Calculated properties

Task: estimate the r2SCAN+rVV10 result for the reaction O-H* + SnCl4 → O-SnCl3* + HCl (first ligand exchange) on (101)-oriented alpha-cristobalite SiO2 with a silanol number of 4.9 OH/nm2 (all single silanols) (1.63 nm² supercell).
Answer: ΔE_ZPE for the forward barrier from the adsorbed state -0.03 eV, zero-point vibrational energy (ZPVE) correction to the transition state energy with respect to the isolated reactants -0.01 eV, zero-point energy correction to the adsorption energy before reaction 0.02 eV and ΔZPE (separated reactants → separated products) -0.14 eV

Task: estimate the r2SCAN+rVV10 result for the reaction GaCl3(g) → GaCl2* + Cl* (dissociative adsorption; GaCl2 goes to the Sb atom and Cl to the Al atom) at two bonded surface atoms (bare Al and bare Sb) on adsorbate-free AlSb(110) (1.61 nm² surface cell) (remark: the saddle may be that of another motion).
Answer: zero-point correction to E_a from the adsorbed state -0.01 eV and difference in zero-point energy between the transition state and the separated reactants 0.02 eV

Q: What does r2SCAN+rVV10 give for the reaction O-H* + ZrCp(NMe2)3 → O-Zr(C5H5)(NMe2)2* + HNMe2 (first ligand exchange) on hydroxylated wurtzite ZnO(10-10) with 3.0 terminal OH, 3.0 bridging OH and 3.0 H2O per nm² (1.34 nm² surface cell) (remark: the saddle covers only a later part of the step; the saddle may be that of another motion)?
A: The zero-point vibrational correction to E_a, from the start of the path is 0.02 eV and the difference in zero-point energy between the transition state and the separated reactants is 0.10 eV.

Q: What does r2SCAN+rVV10 give for the reaction OH* → O* + H* (decomposition of an adsorbed fragment; the group's H moves to a surface Si atom that is two bonds from its site, and its O atom bonds to a surface Ge atom that is bonded to its site) at the two atoms of one dimer (Si-OH and Si-H) on otherwise clean Si0.5Ge0.5(001)-(2×1) strained to the Si lattice constant (−2.0%) (2.36 nm² surface cell) (remark: one random arrangement of the alloy)?
A: The ΔZPE‡ is -0.15 eV and the zero-point energy correction to the reaction energy is -0.08 eV.

Q: What does r2SCAN+rVV10 give for the etch step (*Ge)2Ge(OH)2 + H2O(g) → (*Ge)Ge(OH)3 + *GeH (H2O breaking the Ge-Ge back bond; once the site has reacted with 1 H2O) on (100) germanium with a 2×1 dimer reconstruction and every dimer atom singly H-terminated (1.28 nm² surface cell)?
A: The ZPE(TS) − ZPE(adsorbed reactant) is -0.18 eV, the zero-point correction to the barrier measured from the separated reactants is -0.07 eV, the ZPE correction to the reactant adsorption energy is 0.11 eV and the ZPE(product) − ZPE(separated reactants) is 0.00 eV.

Task: estimate the r2SCAN+rVV10 result for the ligand transfer F* + CCl4 → Cl* + CFCl3, which hands Cl to a top Hf atom (originally bonded to 6 F) on glassy HfF4 (1.39 nm² surface cell) (remark: one site of one small amorphous model; the saddle may be that of another motion).
Answer: zero-point vibrational energy correction to the barrier from the adsorbed state 0.00 eV and ΔZPE‡ (separated reactants → TS) 0.03 eV

Q: What does r2SCAN+rVV10 give for the etch step *OH + *OH → *O + H2O(g) (H2O forming from OH and a neighbouring OH; once the site has reacted with 2 HF) on clean rutile-type SnO2(110) (1.29 nm² surface cell) (remark: sensitive to the slab's thickness; the initial surface may have a lower form)?
A: The zero-point energy correction to the activation energy is -0.14 eV and the ZPVE correction to the reaction energy with the products desorbed and separated is -0.14 eV.

Q: What does r2SCAN+rVV10 give for the etch step (*N)(*O)2Si(NH2) + HF(g) + NH3(g) → (*N)(*O)2SiF + NH3(g) + NH3(g) (HF replacing NH2, with NH3 as the proton's relay) on amorphous Si2N2O with NH2, OH and NH surface densities of 1.7, 3.4 and 3.4 nm⁻², respectively (central Si with r(Si–O) = 1.63, 1.64 Å and r(Si–N) = 1.71, 1.72 Å before reaction, scissile bond 1.71 Å, A_cell = 1.18 nm²) (remark: a proton is already shared or passed in the adsorbed state; one patch of a glass that a learned potential made; one site of one small amorphous model; other bonds change too; the saddle covers only a later part of the step; the saddle may be that of another motion; the surface is metastable, as it has a lower form)?
A: The ZPE(TS) − ZPE(adsorbed reactant) is 0.01 eV.

Q: What does r2SCAN+rVV10 give for the ligand transfer F* + Htfac → tfac* + HF (tfac = trifluoroacetylacetonate), which hands tfac to a top Hf atom (originally bonded to 5 F and 3 O) on fluorinated (-111) surface of monoclinic HfO2 with 18.3 F atoms per nm² (1.31 nm² surface cell) (remark: the starting site has a lower form; the surface is metastable, as it has a lower form)?
A: The zero-point vibrational energy correction to the barrier from the adsorbed state is -0.09 eV, the ΔZPE‡ (separated reactants → TS) is -0.03 eV, the zero-point correction to the adsorption energy before reaction is 0.06 eV and the ΔZPE of reaction (separated reactants → separated products) is -0.07 eV.

Task: estimate the r2SCAN+rVV10 result for the reaction H2S(g) → SH* + H* (dissociative adsorption; SH goes to the In atom and H to the As atom) at two bonded surface atoms (bare In and bare As) on adsorbate-free InAs(110) (1.57 nm² surface cell).
Answer: zero-point correction to E_a from the adsorbed state -0.09 eV, difference in zero-point energy between the transition state and the separated reactants -0.03 eV, zero-point energy correction to the adsorption energy before reaction 0.06 eV and ZPE contribution to the overall reaction energy, from the separated reactants to the product 0.03 eV

Task: estimate the r2SCAN+rVV10 result for the reaction PH3(g) → PH2* + H* (dissociative adsorption; PH2 goes to the Ga atom and H to the N atom) at two bonded surface atoms (bare Ga and bare N) on adsorbate-free GaN(10-10) (1.32 nm² surface cell).
Answer: zero-point correction to E_a from the adsorbed state -0.10 eV, difference in zero-point energy between the transition state and the separated reactants -0.01 eV, zero-point energy correction to the adsorption energy before reaction 0.09 eV and ZPE contribution to the overall reaction energy, from the separated reactants to the product 0.15 eV

Q: What does r2SCAN+rVV10 give for the reaction O-H* + AlMe2(OiPr) → O-AlMe(OiPr)* + CH4 (first ligand exchange) on chlorinated α-Al2O3 (0001) surface with 5.1 terminal Cl and 5.1 bridging OH groups per square nanometre (1.37 nm² surface cell)?
A: The zero-point correction to E_a from the adsorbed state is -0.08 eV, the difference in zero-point energy between the transition state and the separated reactants is -0.05 eV, the zero-point energy correction to the adsorption energy before reaction is 0.03 eV and the ΔZPE of reaction (separated reactants → separated products) is 0.00 eV.

Q: What does r2SCAN+rVV10 give for the reaction O-H* + GaCl3 → O-GaCl2* + HCl (first ligand exchange) on hydroxylated bixbyite In2O3(111) with 3.4 bridging OH/nm² (1.78 nm² surface cell) (remark: other bonds change too; the saddle covers only part of the step)?
A: The zero-point correction to E_a from the adsorbed state is -0.09 eV and the difference in zero-point energy between the transition state and the separated reactants is -0.04 eV.

Task: estimate the r2SCAN+rVV10 result for the ligand transfer F* + SiHCl(CH3)2 → Cl* + SiHF(CH3)2, which hands Cl to a top Ga atom (originally bonded to 6 F) on GaF3(01-12) at its sixfold site (2.01 nm² cell).
Answer: zero-point vibrational energy correction to the barrier from the adsorbed state -0.02 eV, ΔZPE‡ (separated reactants → TS) 0.03 eV, zero-point correction to the adsorption energy before reaction 0.04 eV and ΔZPE of reaction (separated reactants → separated products) 0.00 eV

Task: estimate the r2SCAN+rVV10 result for the reaction AsH2C(CH3)3(g) → AsHC(CH3)3* + H* (dissociative adsorption) at the two atoms of one dimer (bare As and bare As) on clean AlAs(001)-c(4×4)β (the dimer is the middle one of its block, 1.28 nm² cell).
Answer: zero-point correction to E_a from the adsorbed state -0.07 eV, difference in zero-point energy between the transition state and the separated reactants -0.07 eV and zero-point energy correction to the adsorption energy before reaction 0.00 eV

Task: estimate the r2SCAN+rVV10 result for the reaction N-H* + SiH2Cl2 → N-SiH2Cl* + HCl (first ligand exchange) on TiN(111) surface with every next-layer N site occupied by NH (0.93 nm² surface cell).
Answer: zero-point correction to E_a from the adsorbed state 0.02 eV, difference in zero-point energy between the transition state and the separated reactants 0.03 eV, zero-point energy correction to the adsorption energy before reaction 0.01 eV and ΔZPE of reaction (separated reactants → separated products) -0.08 eV

Q: What does r2SCAN+rVV10 give for the reaction WF6 → WF5* + F* (dissociative adsorption) on clean Ir(111) (1.02 nm² surface cell) (remark: the saddle may be that of another motion)?
A: The zero-point correction to E_a from the adsorbed state is -0.01 eV and the difference in zero-point energy between the transition state and the separated reactants is -0.01 eV.

Task: estimate the r2SCAN+rVV10 result for the reaction H2(g) + CH3* → H* + CH4(g) (exchange with a surface group; the molecule's H atom bonds to the surface group's C atom, and the rest of the molecule stays on the surface) at a surface In atom on otherwise clean InP(110) surface (neighbouring P site occupied by H, cell area 1.47 nm²).
Answer: zero-point correction to E_a from the adsorbed state 0.00 eV, difference in zero-point energy between the transition state and the separated reactants 0.06 eV, zero-point energy correction to the adsorption energy before reaction 0.06 eV and ΔZPE of reaction (separated reactants → separated products) 0.14 eV

Task: estimate the r2SCAN+rVV10 result for the reaction Si-H* + VO(OiPr)3 → Si-VO(OiPr)2* + iPrOH (ligand exchange on a hydrogen-ended surface) on H-saturated Si(100)-(2×1) dimer surface, one H per dimer atom (1.18 nm² surface cell) (remark: crowded by its periodic images).
Answer: zero-point correction to E_a from the adsorbed state -0.03 eV and difference in zero-point energy between the transition state and the separated reactants -0.03 eV

Task: estimate the r2SCAN+rVV10 result for the reaction O-Zr(C5H5)(NMe2)2* + H2O → O-Zr(C5H5)(NMe2)(OH)* + HNMe2 (co-reactant's ligand exchange; following O-H* + ZrCp(NMe2)3 → O-Zr(C5H5)(NMe2)2* + HNMe2; the grafted Zr is bonded to one O of the surface; one surface proton has also moved) on amorphous Ta2O5 with 4.7 OH per nm² (1.27 nm² cell) (remark: one patch of a glass that a learned potential made; the starting surface has a lower form).
Answer: zero-point correction to the reaction barrier measured from an intermediate state 0.01 eV, difference in zero-point energy between the transition state and the separated reactants 0.19 eV and zero-point energy correction to the adsorption energy before reaction 0.12 eV

Task: estimate the r2SCAN+rVV10 result for the reaction Ga(C2H5)3(g) + NH2* → NH(Ga(C2H5)2)* + C2H6(g) (exchange with a surface group; the two bonds swap partners) at a surface Al atom on otherwise H-covered AlN(0001) (H on three top atoms in four, a neighbouring Al bears H, 1.00 nm² cell) (remark: the saddle covers only a later part of the step; the saddle may be that of another motion; the surface rearranged as it relaxed).
Answer: zero-point correction to the reaction barrier measured from an intermediate state -0.17 eV and difference in zero-point energy between the transition state and the separated reactants -0.01 eV

Task: estimate the r2SCAN+rVV10 result for the etch step NF3(g) → 2 F (each on 1 Ti) + NF (on 1 O), with the surface's Ti-O parted (NF3 breaking its N-F bond) on bare rutile TiO2(110) (1.15 nm² cell) (remark: sensitive to the slab's thickness).
Answer: zero-point vibrational energy correction to the barrier from the adsorbed state -0.05 eV, ΔZPE‡ (separated reactants → TS) -0.01 eV, zero-point correction to the adsorption energy before reaction 0.04 eV and ZPE(product) − ZPE(separated reactants) 0.01 eV

Q: What does r2SCAN+rVV10 give for the etch step F(g) → F (on the site's own C), with the surface's C-C parted (the first reaction of F• near the C-C back bond of (*C)2(*CF)CF) on C(100)-(2×1):F diamond, singly F-terminated dimer atoms (1.01 nm² surface cell)?
A: The zero-point vibrational energy correction to the barrier from the adsorbed state is 0.00 eV, the ΔZPE‡ (separated reactants → TS) is 0.01 eV, the zero-point correction to the adsorption energy before reaction is 0.01 eV and the ZPE(product) − ZPE(separated reactants) is 0.09 eV.

Q: What does r2SCAN+rVV10 give for the reaction N-ZrCl2(NH2)* + NH3 → N-ZrCl(NH2)2* + HCl (co-reactant's ligand exchange; following N-H* + ZrCl4 → N-ZrCl3* + HCl and then N-ZrCl3* + NH3 → N-ZrCl2(NH2)* + HCl; the grafted Zr is bonded to one N and three NH2 of the surface) on β-Si3N4(0001) terminated with 6.0 NH2 and 6.0 NH groups per nm² (1.50 nm² supercell)?
A: The ΔE_ZPE for the forward barrier from the adsorbed state is -0.06 eV, the zero-point vibrational energy (ZPVE) correction to the transition state energy with respect to the isolated reactants is 0.00 eV, the zero-point energy correction to the adsorption energy before reaction is 0.06 eV and the ΔZPE (separated reactants → separated products) is -0.10 eV.